Calculated properties

With r2SCAN+rVV10, we obtain for the etch step (*Si)(*SiH)2SiH → the surface without it + SiH2(g) (SiH2 leaving, with its neighbour's H) on slab of Si(110) whose top-layer atoms are each capped with one H (1.25 nm² supercell) (remark: a structure isn't fully relaxed; the saddle covers only part of the step) a zero-point vibrational energy correction to the barrier of -0.11 eV.
Calculations on Ga on Zr's site next to Si on Zr's site in monoclinic ZrO2 in P21/c (charge -1, C1 symmetry, local vibrational mode: the 3rd highest of 3) with DFT (r2SCAN) (remark: may lie within the host's longitudinal optical band) yield a fractional contribution of the defect's silicon atom to the kinetic energy of the mode of 0.26, a normalized kinetic energy distribution (KED) weight in the mode for a neighboring O atom 1.65 Å away from the defect's Si of 0.23, a KE(O)/KE(mode) for O at 1.66 Å from defect Si (higher ratio of 2 such atoms) of 0.21, a fraction of the mode's kinetic energy on an O atom 1.66 Å from the defect's Si (smaller fraction of 2 such atoms) of 0.20 and a normalized kinetic energy distribution (KED) weight in the mode for a neighboring O atom 1.67 Å away from the defect's Si of 0.03.
Calculations on a substitutional beryllium impurity paired with a substitutional beryllium impurity (BeC–BeC) in cubic diamond (carbon) (charge +1, spin 1/2, about Cs symmetry, nucleus: C with 3 C at 1.51 to 1.52 Å and 1 Be at 1.80 Å, with the most spin) with r2SCAN on HSE06 geometries yield an integrated spin magnetization in the atom's Voronoi volume of 0.269 electrons.
Calculations on the gas-phase formation of Mo(CH2CHCH2)3(CH3) and Al(CH2CHCH2)(CH3)2 from Mo(CH2CHCH2)4 and Al(CH3)3 via ligand exchange with ωB97X-D3(BJ) yield a singlet TS entropy relative to isolated reactants (T = 298 K, p = 1 bar) of -171.9 J/(mol K) and a vibrational zero-point component of Δ‡H on the singlet PES referenced to the separated reactants of 0.6 kJ/mol.
Calculations on indium interstitial near the heterointerface of an amorphous HfO2 film on amorphous InGaZn4O7 (0.4 Å from interface 1 in a-HfO2, bonded to 4 O for q = +3 and to 3 O for q = +1) with hybrid DFT (HSE06) (remark: one site in one model; one charge is only metastable; includes a wider rearrangement of the stack; the defect moves or rebonds away from this site; not converged with the cell's size; its depth differs with its charge; this method missed its lab check) yield a (+3/+2) charge transition level above the VBM of amorphous InGaZn4O7 of 3.93 eV, an E_C − E_t (+3/+2, a-InGaZn4O7) of -1.46 eV, a (+3/+2) charge transition level above the VBM of amorphous HfO2 of 3.64 eV, an E_C − E_t (+3/+2, a-HfO2) of 1.91 eV, a (+3/+1) charge transition level above the VBM of amorphous InGaZn4O7 of 3.23 eV and an E_C − E_t (+3/+1, a-InGaZn4O7) of -0.75 eV.
Calculations on an O atom (bonded to 2 Ga and 1 Zn; 2.92 Å from the defect) at an O vacancy (charge 0; the missing O was bonded to 1 In and 3 Ga; nearest metals Ga at 1.4 Å, In at 2.0 Å, Ga at 2.3 Å, Ga at 2.6 Å and Ga at 3.5 Å) in a-In–Ga–Zn–O with cation ratio In:Ga:Zn = 1:2:1 with DFT (r2SCAN) (remark: such values missed their lab check; a learned potential made the glass) yield a nuclear quadrupole coupling constant C_Q of ¹⁷O of 5.69 MHz and a quadrupole asymmetry parameter η of 0.22.
With hybrid DFT (HSE06), we obtain for calcium on the yttrium site paired with calcium on the yttrium site (CaY–CaY) in cubic yttrium(III) oxide in Ia-3, #206 (most stable geometry for each charge state) (remark: the pair may not be bound; not checked against measurements) a defect relaxation volume in charge state -2 at E_F = E_VBM of 7.4 Å3, a relaxation volume in charge state -2 with the Fermi level at the conduction band minimum of -1.9 Å3, a minimum dE_f/dε over defect orientations for biaxial tensile strain in the (001) plane, q = -2, E_F at the VBM of -74 meV/%, a maximum dE_f/dε over defect orientations for biaxial tensile strain in the (001) plane, q = -2, E_F at the VBM of -68 meV/%, a rate of change of the formation energy with uniaxial-stress tensile strain along [110], q = -2, Fermi energy at the valence band edge, lowest value over orientations of -34 meV/% and a formation energy change per unit tensile strain under [110] uniaxial stress, highest value over orientations, q = -2, E_F at the valence band maximum of -23 meV/%.
Calculations on tellurium on the oxygen site (TeO) in monoclinic hafnium dioxide in P21/c, #14 (charge -1, spin 1/2, on the O site with 3 Hf at a mean 2.08 Å, about C1 symmetry, nucleus: Hf with 7 O at 2.04 to 2.28 Å, 3.03 Å from the atom with the most spin) with hybrid DFT (HSE06) yield an integrated spin magnetization in the atom's Voronoi volume of 0.173 electrons, a s-projected spin magnetization within the atom's PAW sphere of 0.001 electrons, an atomic p spin population ρ_p (PAW sphere) of 0.003 electrons and an integrated d spin density inside the atomic PAW sphere of 0.148 electrons.
Calculations on the reaction SiN(CH3)2* + H* → HN(CH3)2* + Si* on Sc/Si-terminated ScSi(010) (axes c < a < b) with rev-vdW-DF2 (remark: this method missed its lab check; a lower path, on which other bonds change too, may exist) yield a reaction barrier referenced to the separately adsorbed reactants of 1.84 eV.
Calculations on a Si atom (bonded to 4 N at 1.73 to 1.80 Å; 1.7 Å from the defect's centre; 3.8 Å into the amorphous Si3N4 from the interface) at an N dangling bond (backed by two Si) (charge 0; spin moment 1 μB; 4.4 Å into the amorphous Si3N4 from the interface) in a stack of Si3N4 capped with SiO2 with HSE06 ΔSCF (remark: atoms' shifts narrowly missed their lab check; one small model of the interface; the mean of any spin-split line; the frozen core made Si's shifts 12% too large in test molecules) yield a Si 2p chemical shift from the average binding energy in the bulk-like region of the amorphous Si3N4 in the absence of the defect of 0.18 eV.
With r2SCAN+rVV10 on rev-vdW-DF2 geometries, we obtain for an ordered monolayer of the alcohol C12H26O (R-OH → RO* + H*, R = dodecyl, H* on a surface anion) on bare RuO2(110) (remark: not checked against measurements; r2SCAN+rVV10's magnetism here may be an artefact; a small difference, which magnifies errors; at one density or more, protons moved, so the layer isn't quite the equation's product; at one density or more, without spin, though the layer may be magnetic) a ΔE_rxn per additional molecule for a coverage change from 3.40 to 5.10 nm⁻² (exothermic if negative) of -1.9 eV.
Calculations on a nitrogen self-interstitial paired with a hydrogen interstitial (N_{i}–H_{i}) in GaN (gallium(III) nitride) (N↑ − N↓ equivalent to 1 μB at q = +1 and 0 μB at q = 0) with DD-r2SCAN yield a ΔQ (+1/0) of 2.21 amu^½ Å and a maximum atomic displacement between charge states +1 and 0 of 0.29 angstrom.
Calculations on Ta substituting for Si at the coincidence interface of Si-terminated CoSi2(111) with Ta-terminated WC-type TaN(0001) (Γ = 1/0.86 atoms/nm², 7:12 interface supercell, twisted by 10.9°, TaN lattice strained -2.2% and -2.2%) with RPBE (remark: the same calculation in r2SCAN missed its lab check; an idealized interface, with no sites tried inside the TaN; the conductor would break within itself first) yield a free-surface minus interface segregation energy per solute atom (Rice-Wang, negative = embrittling), with the solute on the CoSi2 fracture surface of 0.25 eV.
With LC-ωPBE-D3(BJ)/SMD//B3LYP-D4, we obtain for the aqueous cleavage of the Si-N bond of Si(OSi(OH)3)(OH)2-NHSiH3 (a cluster model of nitride with silica on it) by HO2⁻ (keeping its O-O bond) (3 further explicit waters, etchant at 1 mol/L, associative path) (remark: this method missed its lab check) a Gibbs free energy of the product complex relative to the separated reactants at 25 °C of -27.5 kJ/mol.
Calculations on migration of atomic fluorine out toward the stepped (211) face of rhodium (4 F* per cell, areal density 5.6 nm⁻², weakest-binding F emerging from its minimum-energy site ≤ 2.15 Å deep to its minimum-energy surface site, other F* staying adsorbed) with r2SCAN+rVV10 on rescaled rev-vdW-DF2 geometries (remark: not checked against measurements; the slab may have a lower magnetic state; metastable, as a structure with a displaced host atom lies lower; the saddle leads to a state with a displaced host atom) yield an overall electronic energy barrier (w/o ZPVE) of 0.01 eV.
With RPBE + transition-state theory with a kT/h prefactor, we obtain for a Si dangling bond (Si_2O≡Si•) near the interface of the HfO2/SiO2 stack with Si(001) (model 2) (0.5 Å into the Si from interface 1, the upper (001) face of Si against SiO2, total charge 0, reaction: Si• + HCl → Si-Cl + H) (remark: one path at one site in one model; not checked against measurements) an order of magnitude, log10(k/s⁻¹), of the forward rate with zero-point vibrational energy correction at 125 °C of 8.7, an order of magnitude, log10(k/s⁻¹), of the forward rate with zero-point vibrational energy correction at 400 °C of 10.7, a zero-point-corrected log10 of the reverse reaction rate in s⁻¹ at 125 °C of 9.1 and a zero-point-corrected log10 of the reverse reaction rate in s⁻¹ at 400 °C of 10.9.
Calculations on gold on the magnesium site (AuMg) in rutile magnesium difluoride with DFT (r2SCAN) (remark: the spin is unsure) yield an unpaired electron count at charge +2 of 1, an unpaired electron count at charge +1 of 2, an unpaired electron count at charge 0 of 1, an unpaired electron count at charge -1 of 0.0, an unpaired electron count at charge -3 of 0.0 and a m_loc(Au), q = +2, PAW-sphere projection of 0.47 Bohr magnetons.
With B3LYP-D4/C-PCM, we obtain for the aqueous oxidation of the Si-Sb bond of SiF3-SbH2 (a cluster model of antimony-doped silicon) by H2O2 (3 further explicit waters, etchant at 1 mol/L, multistep oxidation) (remark: this method missed its lab check) a free-energy increase ΔG at 25 °C between the two states identified by ωB97M-V as setting the barrier of 40.3 kJ/mol.
With transition-state theory with Eckart tunneling on ωB97M-V//ωB97X-D3(BJ), we obtain for the insertion MoO2Br2(g) + SiF2(g) → MoO2(SiBrF2)Br(g) (remark: this method missed its lab check on rates; a lower saddle may exist; part of the path wasn't followed, so the barrier may be higher; may be far slower at low pressure) a decadic logarithm of the reaction rate constant in cm³ per molecule per second at 400 °C in the high-pressure limit of -15.3.
Calculations on a metal with a share of the trapped electrons at an O vacancy (charge 0) in low-density a-InGaZnO4 (ρ = 5.53 g/cm³) with HSE06 on r2SCAN geometries (remark: such values missed their lab check; a learned potential made the glass; some sites may ionize in a larger cell; some sites include a lasting rearrangement of the glass) yield a mean absolute ⁷¹Ga NQCC (C_Q) across 23 sites where that atom is Ga of 17.4 MHz, a magnitude of the weakest ⁷¹Ga NMR quadrupolar coupling C_Q among 23 such Ga sites of 3.8 MHz, a maximum magnitude of C_Q(⁷¹Ga) over 23 such Ga sites of 28.5 MHz and a 1σ spread in the absolute ⁷¹Ga quadrupole coupling constant C_Q across 23 sites where the atom is Ga of 6.1 MHz.
Calculations on an O atom (bonded to 2 Ga and 1 Zn at 1.87 to 1.93 Å) in amorphous In-Ga-Zn oxide (In:Ga:Zn = 1:4:1) (defect-free, quenched sample 3) with DFT (r2SCAN) (remark: such values missed their lab check; a learned potential made the glass; the sign means little, as η is near 1) yield a nuclear quadrupole coupling constant C_Q of ¹⁷O of 4.50 MHz and a quadrupole asymmetry parameter η of 0.91.
Calculations on the decomposition of surface-bound Si2H6 to surface-bound SiH3SiH2 and H on Mo(110) with 6.2 coadsorbed I atoms per nm² (1.12 nm² surface supercell) with harmonic transition-state theory on r2SCAN+rVV10//rev-vdW-DF2 (remark: the same calculation in rev-vdW-DF2 missed its lab check on clean surfaces' barriers; any barrier to entering the layer is left out; the saddle is mainly another motion than the bond's breaking; may be too fast, as any rise to the separated fragments isn't counted; a reactant or product has no intact minimum) yield a log10 of the reactive uptake coefficient at 300 °C, excluding site blocking by the layer of -2.1.
Calculations on an I atom (bonded to Si, and to Al of the surface) of intact adsorbed SiH2I2 on non-crystalline Al2O3 carrying 7.2 fluorine atoms per nm² of surface (adsorbed at a surface density of 0.90 × 10¹⁴ per cm²) with HSE06 ΔSCF on r2SCAN+rVV10 geometries (remark: not checked against measurements; one small patch, and a learned potential made the glass; the surface is metastable, as it has a lower form) yield an I 3d5/2 BE shift (reference: I attached to Si in SiH2I2 vapor) of 0.49 eV.
With r2SCAN+rVV10, we obtain for a C atom (bonded to H and 2 C, and to 2 Ta of the surface; C-C 1.45 to 1.50 Å, C-surface Ta 2.35 to 2.42 Å) of intact adsorbed pyridine on pristine tantalum (110) substrate (adsorbed at a surface density of 0.81 × 10¹⁴ per cm²) a length of the C–H bond of 1.10 angstrom and a height z (z = 0 at the top heavy atom of the adsorbate-free surface) of 2.0 angstrom.